At the DFT (PBEsol) level, orthorhombic LiMgTe2 (space group Amm2, orthorhombic) shows a lowest optical phonon at the zone centre (negative if imaginary) of 39.12 cm⁻¹.